* a shorted capacitor of polar (Pca21) HfO2 (001) between W(110) electrodes, 8 cation planes thick, bcc W strained to fit the film, abrupt single-domain model, polarization counted from cubic fluorite, with 1 O removed for each outermost cation at its top interface, polarized away from the top interface, planes counted from the interface that the polarization points away from: r2SCAN+rVV10 (remark: not checked against measurements) mean cation Bader charge in cation plane 1 2.14 e, mean cation Bader charge in cation plane 2 2.65 e, mean cation Bader charge in cation plane 3 2.65 e, mean cation Bader charge in cation plane 4 2.65 e, mean cation Bader charge in cation plane 5 2.65 e, mean cation Bader charge in cation plane 6 2.66 e
* a shorted capacitor of polar (Pca21) Hf0.5Zr0.5O2 (001) between W(110) electrodes, 8 cation planes thick, ordered alloy, bcc W strained to fit the film, abrupt single-domain model, polarization counted from cubic fluorite, polarized from bottom to top, with one added H atom in the top electrode, one per 79 Å², neutral cell, planes counted from the interface that the polarization points away from: r2SCAN+rVV10 (remark: not checked against measurements) mean cation Bader charge in cation plane 1 2.45 e, mean cation Bader charge in cation plane 2 2.67 e, mean cation Bader charge in cation plane 3 2.67 e, mean cation Bader charge in cation plane 4 2.67 e, mean cation Bader charge in cation plane 5 2.67 e, mean cation Bader charge in cation plane 6 2.67 e